We ran PBE0-D3(BJ)/SMD//B3LYP-D4 on the aqueous cleavage of the Sn-O bond of Sn(OH)3-OSn(OH)2CH3 (a cluster model of a tin-oxo resist) by H2O2 (keeping its O-O bond) (3 further explicit waters, etchant at 1 mol/L, a path on which the metal first binds the new group) (remark: this method missed its lab check; includes the metal's uptake of water; the metal may hold too few waters; forms with a further bridge, which can be much lower, were left out) and found that its relative Gibbs energy of the pre-reactive complex (25 °C, separated reactants as zero) is -32.8 kJ mol⁻¹, its Gibbs free energy of the first transition state (Sn-O bond formation) relative to the separated reactants at 25 °C is -1.0 kJ mol⁻¹, its ΔG for forming the first intermediate, with the bond unbroken and a new non-water ligand on the metal, from the separate reactants at 25 °C is -27.2 kJ mol⁻¹, its free energy of the second transition state (2 hydrogen transfers) with respect to the isolated reactants at 25 °C is -16.8 kJ mol⁻¹, its ΔG(IM2) relative to isolated reactants (bond unbroken, new metal-bound group other than H₂O, T = 25 °C) is -22.2 kJ mol⁻¹ and its product-complex free energy at 25 °C, referenced to the free reactants is 8.3 kJ mol⁻¹.
When the aqueous cleavage of the Si-O bond of Si(OSiH3)2(NH2)-OSiH3 (a cluster model of silicon oxynitride) by HF2⁻ (3 further explicit waters, etchant at 1 mol/L, associative path) is calculated with r2SCAN-D4/SMD//B3LYP-D4 (remark: this method missed its lab check), the relative Gibbs energy of the pre-reactive complex (25 °C, separated reactants as zero) is 33.5 kJ mol⁻¹, the Gibbs free energy of the first intermediate (adduct) relative to the separated reactants at 25 °C is -28.4 kJ mol⁻¹, the free energy of the second transition state (formation of the Si–F bond) relative to the isolated reactants at 25 °C is 2.5 kJ mol⁻¹, the Gibbs free energy change from the separated reactants to the second intermediate, an adduct, at 25 °C is -45.1 kJ mol⁻¹, the Gibbs free energy of TS3 (Si-O bond cleavage) relative to the separated reactants at 25 °C is 21.4 kJ mol⁻¹ and the product-complex free energy at 25 °C, referenced to the free reactants is -24.5 kJ mol⁻¹.
When the aqueous Si(OSiH3)2(OH)-NHSiH3 + HF reaction (Si–N cleavage, silicon oxynitride cluster model) (3 additional explicit water molecules, 1 M etchant, associative mechanism) is calculated with ωB97M-V/C-PCM//B3LYP-D4 (remark: this method missed its lab check), the relative Gibbs energy of the pre-reactive complex (25 °C, separated reactants as zero) is 32.2 kJ mol⁻¹, the Gibbs free energy of the first transition state (Si-F bond formation and H transfer) relative to the separated reactants at 25 °C is 61.0 kJ mol⁻¹, the Gibbs free energy of the first intermediate (adduct) relative to the separated reactants at 25 °C is 54.5 kJ mol⁻¹, the Gibbs free energy change from the separated reactants to the second intermediate, an adduct, at 25 °C is 3.7 kJ mol⁻¹, the Gibbs free energy of TS3 (Si-N bond cleavage) relative to the separated reactants at 25 °C is -0.1 kJ mol⁻¹ and the product-complex free energy at 25 °C, referenced to the free reactants is -13.3 kJ mol⁻¹.
When the aqueous cleavage of the In-O bond of In(OH)2(H2O)-OSi(OH)3 (a cluster model of a silicate of In) by HF (3 further explicit waters, etchant at 1 mol/L, a path on which the metal first binds the new group) is calculated with LC-ωPBE-D3(BJ)/SMD//B3LYP-D4 (remark: this method missed its lab check; includes the metal's uptake of water; the metal may hold too few waters; forms with a further bridge, which can be much lower, were left out), the relative Gibbs energy of the pre-reactive complex (25 °C, separated reactants as zero) is -37.8 kJ mol⁻¹, the Gibbs free energy of the first transition state (In-F bond formation) relative to the separated reactants at 25 °C is -15.8 kJ mol⁻¹, the ΔG for forming the first intermediate, with the bond unbroken and a new non-water ligand on the metal, from the separate reactants at 25 °C is -47.9 kJ mol⁻¹, the free energy of the second transition state (2 hydrogen transfers) with respect to the isolated reactants at 25 °C is -23.6 kJ mol⁻¹, the ΔG(IM2) relative to isolated reactants (bond unbroken, new metal-bound group other than H₂O, T = 25 °C) is -30.5 kJ mol⁻¹ and the Gibbs free energy of TS3 (In-O bond cleavage) relative to the separated reactants at 25 °C is -13.8 kJ mol⁻¹.
When Si–Sn hydrolysis (cluster: SiH3-SnH3, model for: SiGeSn, reagent and solvent: water) (pure water, 3 explicit water molecules added, direct reaction, no adduct formed) is calculated with ωB97M-V/C-PCM//B3LYP-D4 (remark: this method missed its lab check), the relative Gibbs energy of the pre-reactive complex (25 °C, separated reactants as zero) is 33.7 kJ mol⁻¹, the ΔG(separated reactants → TS1) at 25 °C for Si–Sn cleavage with Si–O formation and H transfer is 77.9 kJ mol⁻¹, the intermediate free energy referenced to the free reactants (bond broken, entering group bonded to the centre, 25 °C) is 66.0 kJ mol⁻¹, the free energy of the second transition state (2 hydrogen transfers) with respect to the isolated reactants at 25 °C is 70.5 kJ mol⁻¹ and the product-complex free energy at 25 °C, referenced to the free reactants is -29.5 kJ mol⁻¹.
When the aqueous cleavage of the Si-O bond of Si(OH)3-OZr(OH)3 (a cluster model of a silicate of Zr) by H3PO4 (3 further explicit waters, etchant at 1 mol/L, associative path) is calculated with LC-ωPBE-D3(BJ)/SMD//B3LYP-D4 (remark: this method missed its lab check; includes the metal's uptake of water; the metal may hold too few waters; forms with a further bridge, which can be much lower, were left out), the relative Gibbs energy of the pre-reactive complex (25 °C, separated reactants as zero) is -59.0 kJ mol⁻¹, the Gibbs free energy of the first transition state (Si-O bond formation) relative to the separated reactants at 25 °C is -3.0 kJ mol⁻¹, the ΔG of the adduct intermediate with respect to the separate reactants at 25 °C is -7.8 kJ mol⁻¹, the free energy of the second transition state (Si–O bond breaking) relative to the isolated reactants at 25 °C is 10.5 kJ mol⁻¹ and the product-complex free energy at 25 °C, referenced to the free reactants is -19.9 kJ mol⁻¹.
When aqueous Si-N scission with OH⁻ as the etching species (Si(OH)3-N(CH3)2 cluster for SiCN) (3 additional explicit water molecules, 1 M etchant, associative mechanism) is calculated with r2SCAN-D4/SMD//B3LYP-D4 (remark: this method missed its lab check), the relative Gibbs energy of the pre-reactive complex (25 °C, separated reactants as zero) is -16.6 kJ mol⁻¹, the G(TS1) − ΣG(isolated reactants) at 25 °C (Si–O bond formation and 2 H transfers) is 30.0 kJ mol⁻¹, the ΔG of the adduct intermediate with respect to the separate reactants at 25 °C is -23.1 kJ mol⁻¹, the free energy of the second transition state (Si–N bond breaking) relative to the isolated reactants at 25 °C is -20.4 kJ mol⁻¹ and the product-complex free energy at 25 °C, referenced to the free reactants is -68.1 kJ mol⁻¹.
When the aqueous oxidation of the Ge-Si bond of Ge(GeH3)(SiH3)(OH)-SiH3 (a cluster model of SiGe) by H2O2 (3 further explicit waters, etchant at 1 mol/L, multistep oxidation) is calculated with LC-ωPBE-D3(BJ)/SMD//B3LYP-D4 (remark: this method missed its lab check), the relative Gibbs energy of the pre-reactive complex (25 °C, separated reactants as zero) is 18.5 kJ mol⁻¹, the G(TS1) − ΣG(isolated reactants) at 25 °C (Si–O bond formation and 2 H transfers) is 89.8 kJ mol⁻¹, the ΔG(IM1) vs. separated reactants (bond intact, 25 °C) is 68.3 kJ mol⁻¹, the G(INT2) − G(separated reactants) at 25 °C (bond cleaved, no new bond in its place) is 73.4 kJ mol⁻¹, the Gibbs energy of the third transition state relative to the separated reactants (Ge-O forms and O-O breaks, 25 °C) is 115.6 kJ/mol and the product-complex free energy at 25 °C, referenced to the free reactants is -420.3 kJ mol⁻¹.
We ran PBE0-D3(BJ)/SMD//B3LYP-D4 on the aqueous oxidation of the Si-Ge bond of Si(GeH3)2(OH)-GeH3 (a cluster model of SiGe) by HO2⁻ (3 further explicit waters, etchant at 1 mol/L, multistep oxidation) (remark: this method missed its lab check) and found that its relative Gibbs energy of the pre-reactive complex (25 °C, separated reactants as zero) is -19.2 kJ mol⁻¹, its Gibbs free energy of the first transition state (Si-O bond formation) relative to the separated reactants at 25 °C is 28.2 kJ mol⁻¹, its ΔG of the adduct intermediate with respect to the separate reactants at 25 °C is 6.3 kJ mol⁻¹, its ΔG(TS2) vs. separated reactants (Ge–O forming, Si–Ge and O–O breaking, H transfer, 25 °C) is 8.7 kJ mol⁻¹ and its product-complex free energy at 25 °C, referenced to the free reactants is -430.8 kJ mol⁻¹.
When the HF-promoted aqueous hydrolysis of the Si-Si bond of Si(SiH3)F2-SiH3 (Si cluster model) (3 additional explicit water molecules, 1 M etchant, associative mechanism) is calculated with DLPNO-CCSD(T)/CBS//B3LYP-D4 plus ωB97M-V/SMD solvation (remark: this method missed its lab check), the relative Gibbs energy of the pre-reactive complex (25 °C, separated reactants as zero) is 35.0 kJ mol⁻¹, the Gibbs free energy of the first transition state (Si-O bond formation and H transfer) relative to the separated reactants at 25 °C is 70.6 kJ mol⁻¹, the Gibbs free energy of the first intermediate (adduct) relative to the separated reactants at 25 °C is 55.8 kJ mol⁻¹, the relative Gibbs energy of TS2 (Si-Si cleavage, 25 °C, separated reactants = 0) is 111.1 kJ mol⁻¹, the Gibbs energy of the 2nd intermediate with respect to the infinitely separated reactants at 25 °C (bond ruptured, new group attached to the centre) is 91.4 kJ mol⁻¹ and the G_rel of the 3rd TS (4 H transfers, T = 25 °C, separated reactants as reference) is 97.3 kJ mol⁻¹.
When the aqueous SiHF2-H + HF reaction (Si-H cleavage) (3 additional explicit water molecules, 1 M etchant, associative mechanism) is calculated with r2SCAN-D4/SMD//B3LYP-D4 (remark: this method missed its lab check), the relative Gibbs energy of the pre-reactive complex (25 °C, separated reactants as zero) is 20.7 kJ mol⁻¹, the G(TS1) − ΣG(isolated reactants) at 25 °C (Si–F bond formation and 2 H transfers) is 21.6 kJ mol⁻¹, the ΔG of the adduct intermediate with respect to the separate reactants at 25 °C is 5.3 kJ mol⁻¹, the ΔG‡ of TS2 (Si–H scission with H transfer, 25 °C) measured from the separated reactants is 35.5 kJ mol⁻¹ and the product-complex free energy at 25 °C, referenced to the free reactants is -88.2 kJ mol⁻¹.
When aqueous Si-N scission with OH⁻ as the etching species (Si(OH)3-NHBH2 cluster for SiBN) (3 additional explicit water molecules, 1 M etchant, associative mechanism) is calculated with PBE0-D3(BJ)/SMD//B3LYP-D4 (remark: this method missed its lab check), the relative Gibbs energy of the pre-reactive complex (25 °C, separated reactants as zero) is -15.9 kJ mol⁻¹, the Gibbs free energy of the first transition state (Si-O bond formation) relative to the separated reactants at 25 °C is 47.9 kJ mol⁻¹, the ΔG of the adduct intermediate with respect to the separate reactants at 25 °C is 18.4 kJ mol⁻¹, the ΔG_TS2 (Si-N breaking + H transfer, T = 25 °C, relative to the free reactants) is 58.9 kJ mol⁻¹ and the product-complex free energy at 25 °C, referenced to the free reactants is -54.8 kJ mol⁻¹.
We ran ωB97M-V/C-PCM//B3LYP-D4 on the reaction Ge(OH)3-GeH3 + OH⁻ (Ge-Ge cleavage, aqueous, Ge cluster model) (3 additional explicit water molecules, 1 M etchant, associative mechanism) (remark: this method missed its lab check) and found that its relative Gibbs energy of the pre-reactive complex (25 °C, separated reactants as zero) is 2.3 kJ mol⁻¹, its Gibbs free energy of the first transition state (Ge-O bond formation) relative to the separated reactants at 25 °C is 18.8 kJ mol⁻¹, its Gibbs free energy of the first intermediate (adduct) relative to the separated reactants at 25 °C is 1.7 kJ mol⁻¹, its relative Gibbs energy of TS2 (Ge-Ge cleavage, 25 °C, separated reactants = 0) is 39.7 kJ mol⁻¹, its Gibbs energy of the 2nd intermediate with respect to the infinitely separated reactants at 25 °C (bond ruptured, new group attached to the centre) is 37.9 kJ mol⁻¹ and its Gibbs free energy of TS3 (H transfer) relative to the separated reactants at 25 °C is 59.7 kJ mol⁻¹.
When the aqueous cleavage of the Ti-O bond of Ti(OH)2F-OTi(OH)3 (a cluster model of TiO2) by F⁻ (3 further explicit waters, etchant at 1 mol/L, a path on which the metal first binds the new group) is calculated with ωB97M-V/C-PCM//B3LYP-D4 (remark: this method missed its lab check; includes the metal's uptake of water; the metal may hold too few waters; forms with a further bridge, which can be much lower, were left out), the relative Gibbs energy of the pre-reactive complex (25 °C, separated reactants as zero) is -19.7 kJ mol⁻¹, the Gibbs free energy of the first transition state (Ti-F bond formation) relative to the separated reactants at 25 °C is 1.7 kJ mol⁻¹, the ΔG for forming the first intermediate, with the bond unbroken and a new non-water ligand on the metal, from the separate reactants at 25 °C is -51.2 kJ mol⁻¹, the G_rel of the 2nd TS (H transfer, 25 °C, reference: reactants at infinite separation) is -3.4 kJ mol⁻¹, the ΔG(IM2) relative to isolated reactants (bond unbroken, new metal-bound group other than H₂O, T = 25 °C) is -22.7 kJ mol⁻¹ and the Gibbs free energy of TS3 (Ti-O bond cleavage) relative to the separated reactants at 25 °C is -5.4 kJ mol⁻¹.
We ran ωB97M-V/C-PCM//B3LYP-D4 on the splitting of the silicon model compound Si(SiH3)2(OH)-SiH3 at the Si-Si bond by HF in water (2 additional explicit water molecules, 1 M etchant, associative mechanism) (remark: this method missed its lab check) and found that its relative Gibbs energy of the pre-reactive complex (25 °C, separated reactants as zero) is 24.3 kJ mol⁻¹, its G(TS1) − ΣG(isolated reactants) at 25 °C (Si–F bond formation and 2 H transfers) is 82.5 kJ mol⁻¹, its ΔG of the adduct intermediate with respect to the separate reactants at 25 °C is 79.8 kJ mol⁻¹, its G_rel of TS2 (Si–Si scission + 2 H transfers, 25 °C, zero at isolated reactants) is 120.6 kJ mol⁻¹ and its product-complex free energy at 25 °C, referenced to the free reactants is -83.7 kJ mol⁻¹.
We ran ωB97M-V/C-PCM//B3LYP-D4 on the In–O bond-breaking reaction of In(OH)2(H2O)-OIn(OH)2(H2O) (In2O3 cluster model) in water with NH2OH as the O-nucleophile (3 additional explicit water molecules, 1 M etchant, pathway in which the metal first binds the incoming group) (remark: this method missed its lab check; includes the metal's uptake of water; the metal may hold too few waters; forms with a further bridge, which can be much lower, were left out) and found that its relative Gibbs energy of the pre-reactive complex (25 °C, separated reactants as zero) is -38.4 kJ mol⁻¹, its Gibbs free energy of the first transition state (In-O bond formation) relative to the separated reactants at 25 °C is -12.6 kJ mol⁻¹, its ΔG for forming the first intermediate, with the bond unbroken and a new non-water ligand on the metal, from the separate reactants at 25 °C is -56.3 kJ mol⁻¹, its ΔG(IM2) relative to isolated reactants (bond unbroken, new metal-bound group other than H₂O, T = 25 °C) is -61.6 kJ mol⁻¹, its Gibbs free energy of TS3 (In-O bond cleavage) relative to the separated reactants at 25 °C is -25.2 kJ mol⁻¹ and its product-complex free energy at 25 °C, referenced to the free reactants is -25.3 kJ mol⁻¹.